HSE06 gives ordered Mg₀.₅Hg₀.₅S (P3m1) a theoretical smallest direct gap of 1.752 eV and a hole mass (harmonic mean over directions) of 0.415 m_e.
r²SCAN+rVV10 predicts that HfCrN (P4/nmm) (+1% uniaxial strain along [001]) has a volume of 11.8 Å³ per atom.